a Li6Al2Si(10-10) slab (space group P-3m1, no. 164) was studied in DFT (PBEsol), where its surface formation energy equals 0.88 J/m^2. Within r2SCAN meta-GGA, Cs4Mg3Br4Cl6 (space group Cmce) is found to have a formation energy from the elements of -2.13 eV per atom. Within G0W0@r2SCAN (with r2SCAN's spin-orbit coupling added), ScGa2RhO6 (space group P-1) is found to have a calculated lowest direct energy gap at the G0W0 level including spin–orbit interaction of 3.15 eV and a calculated G₀W₀+SOC gap difference Eg(direct) − Eg(fundamental) of 0.00 eV. Ba2ScGaO5 (space group Imma, no. 74) was studied in r2SCAN meta-GGA, where its elastic shear modulus equals 63 GPa and its modulus of elasticity equals 159 GPa. Within HSE06 hybrid DFT, NaCa3Gd4Ti3Ta4NbO28 (space group P1, no. 1) is found to have a calculated electronic band gap of 4.22 eV. La2TiNbO3N3 (space group Pm, no. 6) was studied in HSE06 hybrid DFT, where its calculated electronic band gap equals 2.40 eV. a KNa2Pb3Mg3In3Se12(131) slab (space group P2/m, no. 10) was studied in r2SCAN meta-GGA, where its ionization energy equals 4.98 eV. Within Boltzmann equation in r2SCAN+rVV10, LiInSi (space group F-43m) (temperature: 300) is found to have a mean relative phonon linewidth at room temperature (dispersion-corrected r2SCAN) of 11.9 %. lanthanum heptatantalate (space group P1, no. 1) was studied in HSE06 hybrid DFT, where its calculated electronic band gap equals 3.92 eV. Within r2SCAN meta-GGA, SrLu3AlSiO9 (space group P21/c, no. 14) is found to have a mass density of 6.70 g cm⁻³, an energy above the convex hull of competing phases of 41 meV per atom and an E_coh of 6.78 eV per atom. CaPr2YZn2 (space group P4mm, no. 99) was studied in r2SCAN meta-GGA, where its elastic shear modulus equals 20 GPa and its modulus of elasticity equals 51 GPa. Within r2SCAN+rVV10, ordered BaAlGe0.75Si0.25 (space group P63/mmc, no. 194) is found to have a volume of 27.9 A^3/atom. Hf2NbAl (space group Cmcm, no. 63) was studied in r2SCAN, at 300 K with vibrations, where its vibrationally corrected r²SCAN volume at room temperature equals 19.44 A^3/atom. hexagonal perovskite barium nickelate (temperature: 600, bands: hse06, carriers: electrons, doping: 19) was studied in strained cells' stresses (r2SCAN+U), where its longitudinal elastic modulus (AMSET input) equals 138 GPa. Nb3As2Te2 (space group P-3m1) was studied in PBEsol with the coupling to phonons, where its electronic specific heat coefficient γ equals 15.73 mJ/(mol K²). InGaTe5 (space group I-4) (temperature: 600, bands: hse06, carriers: electrons, doping: 19) was studied in AMSET without the carriers' screening of phonons (r2SCAN's bands fitted to HSE06's, with spin-orbit coupling), where its Seebeck coefficient calculated with AMSET at 600 K and an electron concentration of 10¹⁹ cm⁻³ equals -387 μV/K, its (S²σ)_max (n-type, T = 600 K, AMSET) equals 28.4 μW/(cm K²), its peak n-type thermoelectric power factor S²σ at 600 K along the most favorable axis, from AMSET equals 35.4 μW/(cm K²), its n-type power factor anisotropy at 600 K (AMSET, best-axis peak over worst-axis value at the same doping) equals 1.5 and its peak dimensionless figure of merit for electron carriers at 600 K with an assumed phonon thermal conductivity κph equals 1.00. CsBiO3 (space group Pm-3m, no. 221) was studied in G0W0@r2SCAN, where its reduction in band dispersion at EF by G₀W₀ corrections to r²SCAN equals 2 %, its occupied bandwidth from G₀W₀ on top of r²SCAN equals 11.75 eV and its G0W0 quasiparticle weight at the Fermi level (r2SCAN starting point) equals 0.50. MgZnTi2O6 (space group R3) was studied in HSE06 hybrid DFT, where its calculated electronic band gap equals 5.04 eV. When TlS (I4/mcm) is measured, the formation enthalpy is -52.72 kJ/mol (298 K). thallium monosulfide (space group Fm-3m, no. 225) was studied in DFT (PBEsol), where its formation energy from the elements equals -0.22 eV per atom. Within r2SCAN meta-GGA, a strontium pyrotantalate(111) slab (space group Fd-3m, no. 227) (remark: may be polar) is found to have a surface formation energy of 2.02 J/m^2. Ge2SiSe3 (space group P21/m) was studied in r2SCAN+rVV10, where its volume equals 25.7 A^3/atom. Co2Ni (space group I4/mmm) was studied in r2SCAN meta-GGA, where its formation energy from the elements equals 0.01 eV per atom. Within r2SCAN meta-GGA, Nb8AuIn (space group Cmmm, no. 65) is found to have a bulk modulus B of 171 GPa. Cs5SnP3 (space group P21/c, no. 14) was studied in r2SCAN+rVV10, where its volume equals 37.1 A^3/atom.